Calculated properties

Compound  Symmetry  Case  Theory  Remark  Result
AuCrTe2  R-3m  (11-20) surface, 9.9 Å film  r²SCAN  -  N(E) within ~0.2 eV of EF 0.206 states/eV per atom; spin polarisation of the electronic states near the Fermi level 56.26 %; largest local spin magnetic moment μ_spin 3.573 Bohr magnetons
rhombohedral ordered Zr0.25Ti0.75Te2  R-3m, #166  ultrathin sheet, 3 layers  r2SCAN+D3(BJ)  -  cleaving energy 0.39 J/m²
rutile-type iridium oxide  -  iridium-site vanadium, 1 in 8  PBEsol  doubtful  substitutional energy -4.55 eV
AgNCO  R-3  -  DSH  -  calculated maximum bandgap in the neighbourhood of the Fermi energy 6.116 eV; calculated highest occupied to lowest unoccupied eigenvalue gap 6.116 eV
(001) orthorhombic PdAu2Al6 surface  Immm, #71  19.0 Å film  HSE06  doubtful: it includes the strain energy of another functional's geometry  γ_surf 1.30 J/m²
(110) cubic Mn2FeGe surface  F-43m, #216  8.0 Å film  HISS  -  N(E) within ~0.2 eV of EF 0.196 states/eV per atom; spin polarisation of the electronic states near the Fermi level 55.73 %; largest local spin magnetic moment μ_spin 3.996 Bohr magnetons
rhombohedral Mg3InAlO6  R3m, #160  N_{O} defect (site 3 of 6), 1 in 18  mBJ  -  total spin moment ms of the cell 1 Bohr magnetons; largest local spin magnetic moment μ_spin 0.596 Bohr magnetons
CdBe2S3  Cc  -  HSE06  -  E_form -0.97 eV/atom
SrThBr6  -  S substituting for Br (next to 2 Th) in a sheet, 1 in 24  HISS  doubtful  CBM depth below vacuum 5.42 eV
tetragonal Sr2CuSb  I4/mmm, #139  -  HSE12s  -  calculated Eg 0.37 eV
ZrS2Br2  -  ultrathin sheet  LDA  -  CBM depth below vacuum 4.88 eV
hexagonal Ca2NI  P6_3/mmc, #194  -  r²SCAN  -  lattice parameter along the a axis 3.805 angstrom; unit cell dimension c 14.51 angstrom
Cu2SnTe3  Cm  Au substituting for Cu, 1 in 10  r²SCAN  -  lattice parameter along the a axis 7.515 angstrom; b-axis lattice constant 13.03 angstrom; unit cell dimension c 4.387 angstrom; average nearest-neighbor distance at the 4-coordinate dopant site 2.728 angstrom; per-atom volume change ΔV/V0 1.265 %
monoclinic AgCo4MnTe5Se3  Cm, #8  -  r²SCAN  -  mean Se–neighbor distance (4 nearest neighbors) 2.450 angstrom; mean Te–neighbor distance (4 nearest neighbors) 2.590 angstrom
orthorhombic ordered SnS0.5Se1.5  Pmn2_1, #31  ultrathin sheet, 2 layers  rev-vdW-DF2  -  cleaving energy 0.29 J/m²
triclinic K2MgH4Cr2O10  P-1, #2  Br_{O} defect (site 3 of 5), 1 in 20  PBE0  doubtful  calculated maximum bandgap in the neighbourhood of the Fermi energy 3.297 eV
monoclinic K3BP2  C2/c, #15  V_{P}[0] defect, 24-atom cell  HISS  -  calculated maximum bandgap in the neighbourhood of the Fermi energy 2.013 eV; calculated highest occupied to lowest unoccupied eigenvalue gap 0.546 eV; total spin moment ms of the cell 1 Bohr magnetons; largest local spin magnetic moment μ_spin 0.158 Bohr magnetons
Mn2FeGa  -  film, in (110) orientation,, about 8 Å thick, with Al for the outermost Ga  HSE06  doubtful  work function φ 4.46 eV
Sb3AsS6  P21/m  Bi substituting for S (site 3 of 6), 1 in 24  r2SCAN+D3(BJ)  -  lattice parameter along the a axis 11.44 angstrom; b-axis lattice constant 3.767 angstrom; unit cell dimension c 12.14 angstrom; mean separation between the doped site and its nearest neighbour (NN) 2.976 angstrom; per-atom volume change ΔV/V0 2.561 %
tetragonal MgGa2  I4/mmm, #139  Al_{Mg} defect, 1 in 9  r²SCAN  -  substitutional energy 0.41 eV
(100) orthorhombic Rb2AgNbS4 surface  Fddd, #70  7.3 Å film  PBEsol  -  calculated Eg 0.00 eV
cubic Rb2NbCl6  Fm-3m, #225  Sb_{Nb} defect, 1 in 4  PBEsol  -  substitutional energy 1.62 eV
Cu3NiV4O14  P1  -  r²SCAN  -  E_form -1.92 eV/atom
VZnGa2  -  (100) film, about 9 Å thick  vdW-DF-C09  -  work function φ 4.14 eV